GaN, Ca substitutional on Ga neighboring a Cd substitutional on Ga (CaGa–CdGa), charge +1, spin 3/2, about C1 symmetry, nucleus: Ga with 4 N at 1.91 to 1.95 Å, 4.09 Å from the atom with the most spin by PBEsol on HSE06 geometries (remark: a state with opposed spins is lower; the ground state is unsure; the isotropic part lacks core polarization) -> A_iso(⁶⁹Ga) -27.1 MHz, dipolar hyperfine coupling T(⁶⁹Ga) (A∥ = A_iso + 2T) 0.78 MHz
surface reaction Nb(CH3)* ⟶ Nb* + CH3* over Si-terminated NbSi2 (10-12) bearing 9.8 Si per nm² of precoverage, 1.53 nm² cell by optB88-vdW//rev-vdW-DF2 (remark: the same calculation in rev-vdW-DF2 missed its lab check on clean surfaces' barriers; the surface itself rearranges) -> Ea from the adsorbed reactant 0.57 eV, activation energy of the reverse reaction from the separately adsorbed products 1.33 eV
low quartz (SiO2), Ge substitutional on Si neighboring an O vacancy (GeSi–VO), net spin 1 μB at charge -1 and 0 μB at charge -2 by HSE06 (remark: the same atoms are lower as another defect; such values missed their lab check) -> free-to-bound emission linewidth at 0 K (hole capture in charge state -2) 0.60 eV
the reaction Hf(MeCp)(CH3)* → Hf(CH3)* + (MeCp)* on Hf/N-terminated HfN(100) by rev-vdW-DF2 (remark: this method missed its lab check; DFT didn't follow the whole path) -> Ea from the adsorbed reactant 1.69 eV
amorphous In-Zn mixed oxide with a molar In-to-Zn ratio of 2:1, In atom (bonded to 6 O; to 4 O without the defect; 3.94 Å from the defect) at an O vacancy holding one H (charge +1; as H on metal; the missing O was bonded to 3 In; nearest metals In at 2.0 Å, In at 2.3 Å, In at 3.4 Å, In at 3.6 Å and In at 3.8 Å) by LAK on r2SCAN geometries (remark: such values missed their lab check, which had only other elements; a learned potential made the glass) -> ¹¹⁵In quadrupole coupling C_Q (eQV_zz/h) 246 MHz
slab of Si0.5Ge0.5(100) with OH and H bonded to the Si and Ge atoms of each dimer, respectively, on alternating sides of the row, etch step (*GeH)(*Si)2Si(OH) + HBr(g) → (*GeH)(*Si)2SiBr + H2O(g) (HBr replacing OH), at the Si that starts bonded to O at 1.66, Si at 2.35, Si at 2.36 and Ge at 2.47 Å, whose 1.66 Å bond breaks, 1.22 nm² cell by r2SCAN+rVV10 (remark: one random arrangement of the alloy) -> Si-Br distance at the transition state (a bond that the reaction forms) 2.63 Å, O-H distance at the transition state (a bond that the reaction forms) 0.99 Å, scissile Br–H bond length in the transition structure 2.24 Å, scissile Si–O bond length in the transition structure 2.02 Å
rutile TiO2 in P4_2/mnm, Ir substitutional on Ti (IrTi), charge +3, spin 1, about D2h symmetry, nucleus: O with 3 Ti at 1.93 to 2.01 Å, 3.5 Å from the atom with the most spin, mean of 4 alike by PBEsol on HSE06 geometries (remark: the ground state is unsure; the sign means little, as η is near 1) -> ¹⁷O CQ -1.02 MHz
gaseous RuO(HCOO)F3 by ωB97M-V//ωB97X-D3(BJ) -> relative energy of the triplet state (singlet taken as zero) 36.7 kJ mol⁻¹
the aqueous cleavage of the Ge-O bond of Ge(GeH3)2(OH)-OGeH3 (a cluster model of germanium's native oxide) by H2O2 (keeping its O-O bond), 3 further explicit waters, etchant at 1 mol/L, associative path by r2SCAN-D4/SMD//B3LYP-D4 (remark: this method missed its lab check; in ωB97M-V/SMD it lies below a neighboring minimum, so is no barrier from that side) -> Gibbs energy change at 25 °C on going from the separated reactants to transition state 1 (Ge-O formation accompanied by 2 H transfers) 65.2 kJ mol⁻¹, G(TS2) − G(separated reactants) for H transfer at 25 °C 66.0 kJ mol⁻¹
Ga dangling bond with three N back-bonds plus an added H atom near the interface between SiO2 and the polar faces of GaN, 0.6 Å into the GaN from interface 1, the Ga face, (0001), of GaN against SiO2 by r2SCAN (remark: one site in one model; shallow levels aren't counted; a lower structure may be missing; a form with H as a separate proton is probably lower) -> q (E_VBM ≤ EF ≤ E_CBM, GaN) 0.00 e
cubic Cu in Fm-3m, atomic iodine adsorbed on the (100) surface, unreconstructed, with the step along [011], on the vicinal (9 -1 1) surface with terraces 11.4 Å wide, one I per 7.6 Å of step, with I at the step, bonded to 2 Cu of the step's edge and 1 Cu of the step's foot by r2SCAN+rVV10 on rescaled PBEsol geometries (remark: not checked against measurements) -> E − E(most stable terrace site) 0.08 eV
cubic AlAs in F-43m, in tension along [211], other stresses relaxed by RPBE (remark: not checked against measurements) -> nominal tensile strain at the stress maximum 18.8 %
reaction O2* → 2 O* on Si-terminated HfSi(210) (axes b < c < a) by optB88-vdW//rev-vdW-DF2 (remark: not checked against measurements) -> ΔEr (each adsorbed species calculated separately) -5.56 eV
cubic Si in Fd-3m, substitutional Hf on the Si site at the interstitial-type Frank partial dislocation, Burgers vector 1/3⟨111⟩, line along ⟨110⟩, fault plane (111), core structure: 5/7 ring, with every atom fourfold, one defect per 15.4 Å of line by r2SCAN -> Hf nearest-neighbour distance at the dislocation core (q = 0) 2.56 Å, Löwdin atomic charge of Hf at the dislocation core (defect charge state 0) 0.63 e, distance from the dislocation core center to the most stable site, q = 0 1.8 Å, excess Voronoi cell volume in the defect-free core at its preferred segregation site (charge state 0) 5.0 %
protolytic equilibrium [B(C3H3O4)(OH)2(H2O)] ⇌ H⁺ + [B(C3H2O4)(OH)2]⁻ + H2O in aqueous medium, ligand, in any protonation state: malonate by ωB97M-V/SMD//B3LYP-D4 with 12 explicit outer waters plus a DLPNO-CCSD(T) correction found without them (remark: the same calculation in ωB97M-V/SMD missed its lab check; the method's mean absolute error on like measurements is 1.9 log units) -> −log Ka at 25 °C -3.3
a-Ga2O3, Ga atom (bonded to 4 O; 3.61 Å from the defect) at an O vacancy (charge 0; the missing O was bonded to 3 Ga; nearest metals Ga at 1.4 Å, Ga at 1.6 Å, Ga at 2.3 Å, Ga at 3.1 Å and Ga at 3.6 Å) by r2SCAN (remark: such values missed their lab check; a learned potential made the glass) -> ⁷¹Ga quadrupole coupling C_Q (eQV_zz/h) 17.9 MHz, asymmetry parameter η of the electric field gradient tensor 0.76